| compound | system | theory | result |
|---|---|---|---|
| third transition state in the aqueous cleavage of the B-N bond of B(OH)2-NHB(NH2)2 (a cluster model of boron nitride) by HF2⁻ | 3 further explicit waters, etchant at 1 mol/L, associative path; at this point: B-N breaks | B3LYP-D4/C-PCM | r(B–N_leaving) 2.300 angstrom; imaginary frequency magnitude 167 1/cm |
| intermediate of the gas-phase ligand exchange Nb((CH3)3CN)(N(CH3)2)3 + BH3 → NbH((CH3)3CN)(N(CH3)2)2 + BH2N(CH3)2 | singlet, with both the reactant and the product bonds | ωB97X-D3(BJ) | B-N bond distance (bond that forms during the reaction) 1.55 angstrom; MBO(B–N) for the bond formed during the reaction 0.87 |
| intermediate of the B(OH)2-NHSiH3 + H3PO4 reaction (SiBN cluster model, B–N cleavage, in water) | 3 further explicit waters, etchant at 1 mol/L, associative path; at this point: adduct | B3LYP-D4/C-PCM | r(B–N_leaving) 1.651 angstrom |
| the fourth transition state in the aqueous cleavage of the B-N bond of B(OH)2-NHBH2 (a cluster model of boron nitride) by HF with H3O⁺ | 3 further explicit waters, etchant at 1 mol/L, its parts already together, associative path; at this point: B-N breaks and H transfer | B3LYP-D4/C-PCM | r(B–N_leaving) 2.042 angstrom; imaginary frequency magnitude 324 1/cm |
| first transition state in the aqueous cleavage of the B-N bond of B(OH)2-NHBH2 (a cluster model of boron nitride) by HF with H3O⁺ | 3 further explicit waters, etchant at 1 mol/L, its parts already together, associative path; at this point: B-F forms and H transfer | B3LYP-D4/C-PCM | r(B–N_leaving) 1.477 angstrom; imaginary frequency magnitude 385 1/cm; length of the forming B–F bond 1.852 angstrom; angle between the forming bond and the leaving-group bond 101 deg |
| gaseous B(NH2)2(NMe2) | - | PBE0-D3(BJ) | R(B-N), central atom-ligand 1.428 angstrom; intrinsic atomic orbital charge on the central B 0.42 e; QTAIM charge on the central B 2.27 e |
| gaseous B(NMe2)2 | - | PBE0-D3(BJ) | R(B-N), central atom-ligand 1.402 angstrom; intrinsic atomic orbital charge on the central B 0.14 e; QTAIM charge on the central B 1.55 e |
| second intermediate in the aqueous cleavage of the B-N bond of B(OH)2-NHB(NH2)2 (a cluster model of boron nitride) by water (helped by H3PO4) | 3 further explicit waters, etchant at 1 mol/L, associative path; at this point: adduct | B3LYP-D4/C-PCM | r(B–N_leaving) 1.614 angstrom |